NbBiCa$_{2}$O$_{6}$ in Amm2, #38 | DFT (PBEsol) (remark: doubtful) | orientationally averaged effective hole mass (harmonic average) 1.626 m_e
TiO2 in P42/nmc | DFT (PBE) (remark: doubtful) | orientationally averaged effective hole mass (harmonic average) 1.161 m_e; vs experiment: TiO2 (anatase, I41/amd): hole mass = 0.8 m_e
AlB5N3P3 in Cm, -1.6% biaxial strain in the (001) plane | r2SCAN meta-GGA (remark: doubtful) | orientationally averaged effective hole mass (harmonic average) 0.401 m_e
NaBiS2 in Cccm | r2SCAN+D3(BJ) (remark: doubtful) | orientationally averaged effective hole mass (harmonic average) 0.220 m_e
SnGeO$_{4}$ in Pnc2, #30, +3% (001) biaxial strain, out-of-plane dimension fixed | DFT (PBEsol) (remark: doubtful) | orientationally averaged effective hole mass (harmonic average) 1.970 m_e
montroydite (mercury monoxide) in Pnma, #62, +2.25% shear deformation between [001] and [100] | DFT (PBE) | orientationally averaged effective hole mass (harmonic average) 1.299 m_e
Hf$_{2}$PbBaO$_{6}$ in Amm2, #38 | DFT (PBEsol) | orientationally averaged effective hole mass (harmonic average) 1.592 m_e
In$_{2}$Sc$_{4}$YN$_{7}$ in R3m, #160 | DFT (PBEsol) | orientationally averaged effective hole mass (harmonic average) 0.398 m_e
willemite-II Si3N4 in I-43d, +0.8% uniaxial strain along [001] | DFT (PBEsol) (remark: doubtful) | orientationally averaged effective hole mass (harmonic average) 1.293 m_e
Cd$_{2}$LiRbCl$_{6}$ in P4/mmm, #123, at p = 3 GPa | BLYP (remark: doubtful) | orientationally averaged effective hole mass (harmonic average) 0.631 m_e
Zn$_{2}$TlNaF$_{6}$ in Pmm2, #25, at p = 7.5 GPa | WC (remark: doubtful) | orientationally averaged effective hole mass (harmonic average) 1.361 m_e
ScNbO$_{4}$ (scandium orthoniobate) in Cmc2$_{1}$, #36 | DFT (PBE) (remark: doubtful) | orientationally averaged effective hole mass (harmonic average) 1.706 m_e
Y6ScInN8 in C2/m | DFT (PBE) | orientationally averaged effective hole mass (harmonic average) 0.514 m_e
NbInC$_{2}$ in P6$_{3}$mc, #186, -4.5% isotropic strain within the (0001) plane | DFT (PBEsol) | orientationally averaged effective hole mass (harmonic average) 1.049 m_e | total energy per atom referenced to zero strain 56.28 meV/atom | average in-plane normal stress (+ tensile, − compressive) -13.47 GPa
In3GaSe3S, sheet | DFT (PBE) (remark: doubtful) | orientationally averaged effective hole mass (harmonic average) 6.342 m_e
Cd3ZnSe2Te2 in Cm, -2% uniaxial strain along [001] | DFT-LDA | orientationally averaged effective hole mass (harmonic average) 0.142 m_e | total energy per atom referenced to zero strain 1.767 meV/atom | σ (uniaxial, tension positive) -0.963 GPa